DFT results

crystal & symmetry & case & theory & remark & result \\
\hline
B2 MgSc & Pm-3m & +1% uniaxial strain along [110] & PET-MAD-S 1.6 (machine-learned potential) & - & mean atomic volume 23.5 Å³/atom \\
SiO$_{2}$ & P6$_{2}$22, no. 180 & - & GGA-PBEsol & - & relative energy vs. the C2221 polymorph -3.67 meV per atom \\
Bi2OTe2 & P4/nmm & - & HSEsol & - & calculated lowest direct bandgap 1.246 eV \\
β-Si$_{3}$N$_{4}$ & - & -1.6% isotropic strain within the (0001) plane & GGA-PBEsol & - & ΔE vs. the undeformed cell 9.542 meV per atom; mean in-plane normal stress in the tension-positive convention -9.060 GPa \\
CdZnAs4 & F222 & - & r²SCAN & - & mean atomic volume 23.4 Å³/atom \\
GeSi$_{5}$ & C2/m, no. 12 & -4.5% strain applied along the [010] axis & r²SCAN0 & - & calculated E$_{g}$ 1.09 eV \\
TiNb$_{2}$HfO$_{8}$ & Cmm2, no. 35 & under uniaxial strain of +3% in the [001] direction, other dimensions fixed & GGA-PBEsol & - & ΔE vs. the undeformed cell 15.57 meV per atom; uniaxial stress (+ tensile, − compressive) 12.76 GPa \\
orthorhombic TaWCr2P4 (tantalum tungsten chromium phosphide) & Amm2 & under an applied pressure of 6 GPa & rev-vdW-DF2 & - & calculated E$_{g}$ 0.00 eV \\
GaZn$_{5}$ & P-6m2, no. 187 & -3% strain applied along the [1-100] axis & GGA-PBEsol & doubtful: the k-mesh, or the interpolation on it, may be too coarse & density of states N(E) averaged over approximately E$_{F}$ ± 0.2 eV 0.252 states/eV per atom \\
ScLiSTe & Pmm2, no. 25 & - & BLYP & - & minimum optical phonon frequency ω$_{min}$ at the Γ point (imaginary modes negative) 73.41 cm^-1 \\
ZnGaAlO4 & Imma & +4.5% biaxial strain in the (100) plane & GGA-PBEsol & - & mean atomic volume 10.6 Å³/atom \\
HgZn$_{5}$Se$_{2}$Te$_{4}$ & P3m1, no. 156 & constrained to the Cd$_{5}$HgSe$_{2}$Te$_{4}$ lattice & DFT-LDA & - & calculated E$_{g}$ 0.00 eV \\
Nb$_{2}$VCN$_{2}$ & C2, no. 5 & - & PET-MAD-S 1.6 (machine-learned potential) & without LO-TO splitting & highest optical phonon frequency at Γ 677 cm^-1 \\
ZnSnO3 & R32 & - & SevenNet-0 (machine-learned potential) & - & mean atomic volume 11.9 Å³/atom \\
In$_{3}$I$_{2}$Br & P-6m2, no. 187 & - & GGA-PBE & - & density ρ 4.526 g/cm^3; average nearest-neighbor distance ⟨d$_{NN}$⟩ 3.440 angstrom; cell length a 4.750 angstrom; c-axis lattice parameter 12.74 angstrom; average first-shell bond length around the In site 3.511 angstrom \\
TiHfGe$_{2}$ & P2$_{1}$/m, no. 11 & constrained to the HfTiSi$_{2}$ lattice & GGA-PBEsol & - & average nearest-neighbor distance ⟨d$_{NN}$⟩ 2.546 angstrom; mean bond length between the Ge site and its 9 nearest neighbours 2.639 angstrom \\
BGaAlSb$_{3}$ & P3m1, no. 156 & - & PBE+D3(BJ) & - & density of states N(E) averaged over approximately E$_{F}$ ± 0.2 eV 0.039 states/eV per atom \\
Ir3Ge7-type Mo$_{3}$Sb$_{7}$ & - & +1% strain applied along the [111] axis & GGA-PBEsol & - & density of states N(E) averaged over approximately E$_{F}$ ± 0.4 eV 0.839 states/eV per atom; ΔE vs. the undeformed cell 1.134 meV per atom; uniaxial stress (+ tensile, − compressive) 1.724 GPa \\
Zn$_{3}$MgS$_{3}$Te & P3m1, no. 156 & +1.5% strain applied along the [11-20] axis & MACE-MPA-0 (machine-learned potential) & without LO-TO splitting & highest optical phonon frequency at Γ 331 cm^-1 \\
Zn$_{3}$Cd$_{2}$CaO$_{6}$ & P3m1, no. 156 & - & PET-OMat-S (machine-learned potential) & - & minimum optical phonon frequency ω$_{min}$ at the Γ point (imaginary modes negative) 17.42 cm^-1 \\
Zn$_{2}$Hg$_{3}$Mg$_{3}$Se$_{8}$ & Cmm2, no. 35 & - & r²SCAN & - & bulk modulus 53 GPa \\
Bi$_{2}$PbMg & P4/mmm, no. 123 & -2.4% isotropic strain within the (001) plane & GGA-PBEsol & doubtful & ΔE vs. the undeformed cell 6.691 meV per atom \\
CdMgTe$_{2}$ & R3m, no. 160 & - & GGA-PBE & - & cell length a 4.646 angstrom; c-axis lattice parameter 22.68 angstrom; density ρ 4.604 g/cm^3; average nearest-neighbor distance ⟨d$_{NN}$⟩ 2.831 angstrom; d$_{min}$(Cd–any atom) 2.860 angstrom \\
NbTa$_{2}$Si$_{6}$ & C222, no. 21 & +2% isotropic strain within the (001) plane & rSCAN & - & calculated E$_{g}$ 0.00 eV \\
CoFeB$_{2}$ & P2$_{1}$/m, no. 11 & - & PET-OMat-S (machine-learned potential) & without LO-TO splitting & highest optical phonon frequency at Γ 728 cm^-1 \\
Co$_{8}$Ge$_{5}$Si$_{3}$ & R3, no. 146 & sheared by +6.75% between the [0001] and [1-100] axes & GGA-PBE & - & density of states N(E) averaged over approximately E$_{F}$ ± 0.4 eV 0.471 states/eV per atom; ΔE vs. the undeformed cell 14.19 meV per atom; shearing stress (τ) 5.585 GPa \\
InAuMn$_{6}$C$_{2}$ & P4/mmm, no. 123 & - & AM05 & - & electronic density of states at the Fermi level N(E$_{F}$) 0.720 states/eV per atom; electron spin polarization in an energy window around E$_{F}$ -63.66 %; largest local spin magnetic moment μ$_{spin}$ 2.735 μB \\
ZnMg$_{4}$O$_{5}$ & I4/m, no. 87 & +1% isotropic strain within the (001) plane & GGA-PBEsol & - & mean atomic volume 9.5 Å³/atom \\
TiZrBa$_{2}$O$_{6}$ & Pmm2, no. 25 & -0.75% strain applied along the [001] axis & PET-MAD-S 1.6 (machine-learned potential) & - & ΔE vs. the undeformed cell 0.477 meV per atom; uniaxial stress (+ tensile, − compressive) -1.486 GPa \\
Sn4S5Se3 & Cm & Cm order with 46% unlike pairs & MACE-MPA-0 (machine-learned potential) & doubtful: it includes the strain energy of another functional's geometry & configurational energy relative to the ordered Cm structure containing 33% unlike pairs 4.581 meV per atom \\
NbNaN$_{2}$ & R-3m, no. 166 & +3% isotropic strain within the (0001) plane & PET-MAD-S 1.6 (machine-learned potential) & - & ΔE vs. the undeformed cell 29.15 meV per atom; mean in-plane normal stress in the tension-positive convention 12.56 GPa \\
IrO$_{2}$ & Pa-3, no. 205 & - & PW91 & doubtful & density of states N(E) averaged over approximately E$_{F}$ ± 0.4 eV 0.629 states/eV per atom \\